Computed values

- zb-AlN:Ca,Ti with Ca on 12.5% and Ti on 12.5% of cation sites, 0 GPa, Al$_{36}$Ca$_{6}$Ti$_{6}$N$_{48}$ quasirandom supercell, single configuration: GGA-PBEsol (remark: not checked against measurements) total energy relative to the wurtzite structure 55.1 meV per formula unit
- proton bound to O at the head-to-tail 90° domain wall on (101) in tetragonal PbTiO3, q = +1, defect site (0.5, 0, 0.5) in the nonpolar parent cell, 89 Å² of wall per defect: r2SCAN+rVV10 (remark: not checked against measurements; a lower bound) intrinsic domain-wall motion barrier (no defect) for the same wall area 0.043 eV
- bare (100) face of TiN, WF6 adsorbed on a full inhibitor layer of aniline (bound by aniline → C6H6N* + ½ H2; 4.5 per nm²), less one molecule per cell,, slab cell with a surface area of 1.78 nm²: transition-state theory on r2SCAN+rVV10 (remark: not checked against measurements; it binds more strongly between the inhibitors; the adsorbed precursor is ionized, so this holds only at about one per cell; with estimated vibrations) Arrhenius E$_{des}$ for intact molecular desorption at 400 °C 0.59 eV, lg(A/s⁻¹) for desorption of the undissociated molecule, T = 400 °C 15.5, log10 of the rate coefficient for molecular desorption in s⁻¹ at 250 °C 9.7, log10 of the rate coefficient for molecular desorption in s⁻¹ at 400 °C 11.1, log10 of the rate coefficient for molecular desorption in s⁻¹ at 550 °C 11.8
- bare Mo(110), F atom (bonded to 3 Mo of the surface) of the adsorbed product of the step WF6 → WF5* + F*, coverage 0.89 per nm²: PBEsol ΔSCF on r2SCAN+rVV10 geometries (remark: its lab check passed, but had no case like this; the product may have lower forms) binding energy of the F 1s photoemission line (zero at the Fermi level, calibrated using one measured line) 684.74 eV
- clean W(110), reaction Mo(CO)6 → Mo(CO)5* + CO* at a full inhibitor layer of iodoethane (bound by EtI → C2H4* + I* + ½ H2; 2.7 per nm²), less one molecule per cell,, A = 1.48 nm², P = 10 Pa: transition-state theory on rev-vdW-DF2//r2SCAN+rVV10 (remark: not checked against measurements; an upper limit; the inhibitors move aside, over an unknown barrier; the reference layer relaxed to a lower form; with estimated vibrations) log10 of the reactive uptake coefficient at 250 °C 0.0
- amorphous HfO2 with 6.7 OH per nm², reaction O-H* + MoOF4 → O-MoOF3* + HF, 1.19 nm² cell: HSE06-D3(BJ)//r2SCAN+rVV10 (remark: not checked against measurements; one patch of a glass that a learned potential made) ΔE$_{rxn}$ (separated reactants → adsorbed products) -1.58 eV, E(separated products) − E(separated reactants) -0.94 eV, overall energy change from isolated reactants to isolated products (with annealing of the surface) -1.52 eV, ΔE$_{des}$ (gaseous product) 0.64 eV
- Si2N2O [Cmc21], vacancy of Si, charge -3, spin 1/2, about C1 symmetry, nucleus: N with 2 Si at 1.65 to 1.67 Å, with the most spin: HSE l = 1 component of the spin population in the atom's PAW sphere 0.463 electrons
- gas-phase dissociative electron attachment e⁻ + ZnH(OiPr) → ZnH⁻ + OiPr: ωB97M-V//ωB97X-D3(BJ) (remark: not checked against measurements) thermodynamic energy threshold E$_{thr}$ at 0 K 2.94 eV
- the reaction Ir(CO)3* → Ir(CO)2* + CO* on Ir(211): RPBE//rev-vdW-DF2 (remark: this method puts whole depositions too far uphill) ΔE of reaction with adsorbates at infinite separation -0.87 eV
- aluminium antimonide (AlSb), aluminum-site tantalum (Ta$_{Al}$): G₀W₀@r2SCAN + r2SCAN+rVV10 relaxation energies (remark: spin-orbit coupling matters here, and is left out; less sure for a partly filled d or f shell; a charge may not be stable; not converged with the cell's size; not checked against measurements) double donor level (+2/+1) above E$_{v}$ 0.23 eV
- bare W(110) against amorphous Si$_{3}$N$_{4}$ having 4.3 NH$_{2}$ and 4.3 NH sites per nm², initial uptake of bis(cyclopentadienyl)dimethylhafnium after the inhibitor 3-hexyne (100 Pa; a full layer wherever it stays), at 10 Pa precursor: transition-state theory on optB88-vdW//r2SCAN+rVV10 (no better than guessing on published processes) (remark: r2SCAN+rVV10 missed its lab check on sticking probabilities; first steps on ideal surfaces, not a film's selectivity; one patch of a glass that a learned potential made; the slab has a lower form; this approach missed its lab check on selectivity; uptake on W(110) may be too low) orders of magnitude by which uptake on W(110) is faster than on Si$_{3}$N$_{4}$ at 150 °C -27.0, orders of magnitude by which uptake on W(110) is faster than on Si$_{3}$N$_{4}$ at 250 °C -22.1
- monoclinic-phase (001) HfO$_{2}$ on top of a-SiO$_{2}$, O atom (bonded to 1 Si at 1.63 Å and 1 Hf at 1.97 Å with an angle of 137°; bonded to the added Hf; 2.4 Å into the amorphous SiO2 from the interface) at interstitial Hf (charge +2; 1.0 Å into the amorphous SiO2 from the interface) in a stack: HSE06 ΔSCF (remark: atoms' shifts narrowly missed their lab check; one small model of the interface; includes a wider rearrangement of the stack; atoms move off their sites; includes this model's interface dipole) ΔBE of O 1s (reference: mean line inside monoclinic HfO$_{2}$, defect absent) 1.04 eV
- CO on Si(100)-(2×1) with each dimer atom capped by a single H, non-dissociative adsorption, θ = 0.85 nm⁻²: CCSD(T)-corrected RPA+rSE//r2SCAN+rVV10 (remark: not checked against measurements; at best metastable, as a reacted form is lower in r2SCAN+rVV10) binding energy to the surface (negative if bound) -0.13 eV
- cubic In$_{2}$O$_{3}$ (Ia-3) doped with 1.9×10²¹ cm⁻³ Si (6.25% of the In sites), ordered array of neutral impurities, 6 nearest-neighbor O, pure host's r2SCAN lattice, local symmetry -3, spin-orbit coupling neglected: LAK on r2SCAN geometries (remark: not checked against measurements; another form is close in energy, and other methods may prefer it) E$_{F}$ − E$_{C}$ (rigid-band approximation, undoped host at the same electron concentration) 1.654 eV, rigid-band DOS at E$_{F}$ of the host at the same n-type carrier concentration 2.4e+21 per eV per cm³
- fragmentation of surface-bound Rh(cyclo[C(CH$_{2}$)CHCHCHCH])(chd) into Rh(chd) and cyclo[C(CH$_{2}$)CHCHCHCH] adsorbates on rhodium (111), chd: 1,3-cyclohexadiene: rev-vdW-DF2 (remark: this method missed its lab check; no saddle, as the path falls straight to the products) peak energy of the proposed reaction pathway with respect to the adsorbed reactant 0.21 eV
- AlH$_{2}$Br on Al-terminated Al$_{3}$Ta(110): rev-vdW-DF2 (remark: this method missed its lab check) ΔE$_{ads}$ (negative for stable adsorption) -2.18 eV, reaction energy of formation from solid aluminum, gaseous HBr and gaseous H$_{2}$ -2.35 eV
- carborundum (SiC) [No. 186], glide on (0001) with slip vector 1/3[1-100], 6H stacking, cut between the closely spaced atomic planes (glide set), biaxially compressed by 2% in the plane: HSE06 on r2SCAN geometries (remark: not checked against measurements) unstable stacking fault energy γ$_{usf}$ with relaxation only normal to the slip plane 3518 mJ/m², generalized stacking fault energy (GSFE) at the end of the slip path, relaxed only normal to the fault plane 2.3 mJ/m²
- NH$_{4}$⁺-assisted Si–O cleavage by aqueous HF$_{2}$⁻ in the Si(OSiH$_{3}$)$_{3}$-OH model of SiO$_{2}$, extra explicit H2O: 3, etchant: 1 mol/L, preassociated, mechanism: associative: LC-ωPBE-D3(BJ)/SMD//B3LYP-D4 (remark: this method missed its lab check) ΔG(separated reactants → reactant complex) at 25 °C 27.7 kJ/mol, ΔG‡(TS1) vs. separated reactants (Si–F formation, 25 °C) 52.7 kJ/mol, Gibbs free energy at 25 °C of adduct intermediate Int1 referenced to the infinitely separated reactants 42.2 kJ/mol, ΔG(separated reactants → TS2) at 25 °C (H transfer) 48.3 kJ/mol, Gibbs free energy of the second intermediate (adduct) relative to the separated reactants at 25 °C 37.7 kJ/mol, Gibbs free energy of TS3 (Si-O bond cleavage) relative to the separated reactants at 25 °C 56.2 kJ/mol
- ferroelectric o-phase (Pca21) Hf$_{0.5}$Zr$_{0.5}$O$_{2}$ (001) layer between two grounded Zr-terminated ZrN (111) contacts, 8 cation monolayers, chemically ordered, rocksalt ZrN epitaxially strained to the ferroelectric, atomically sharp interfaces, monodomain, P referenced to the Fm-3m fluorite phase: r2SCAN+rVV10 (remark: not checked against measurements; the electrode is strained by up to 6.7%; a band edge is near the Fermi level in r2SCAN+rVV10, so carriers may spill into the film) polarization along the film normal for the mid-film structure at zero electric field, with respect to cubic fluorite 46.7 μC/cm², D at the film center 44.9 μC/cm²
- body-centered cubic elemental lithium, crystal structure from r2SCAN: GGA-PBEsol ⟨v$_{F}$⟩ 8.67 ×10⁵ m/s
- vacancy-compensated Zr-doped rocksalt GaN (Zr on 6.25% and vacancies on 2.08% of all cation sites), 0 GPa, Ga$_{44}$Zr$_{3}$N$_{48}$ quasirandom supercell, single configuration: r2SCAN+rVV10 unit-cell volume per cation site 19.09 Å³
- Cr3Si-type Nb$_{3}$Os, crystal structure from r2SCAN: PBEsol + Boltzmann transport with a constant mean free path (remark: the same calculation in r2SCAN missed its lab check) apparent carrier density 1/(e·abs(⟨R$_{H}$⟩)) at 295 K 10.4 ×10²² cm⁻³, Hall mobility per nm of mean free path at 295 K 0.558 cm²/(V s)
- a (110) superlattice of rock-salt SrO and BaO, 1 and 1 cation planes in turn, stress-free, space group P4mm: r2SCAN+rVV10 (remark: not checked against measurements) Ba effective coordination number 6, maximum Ba displacement from the ideal position 0.02 Å, maximum O displacement from the ideal position 0.02 Å
- dissociative electron attachment to gas-phase CF$_{3}$CHFCHF$_{2}$ yielding CHF$_{2}$CFCF$_{3}$⁻ + H, parent molecule: 1,1,1,2,3,3-hexafluoropropane: ωB97M-V//ωB97X-D3(BJ) (remark: not checked against measurements) thermodynamic energy threshold E$_{thr}$ at 0 K 1.93 eV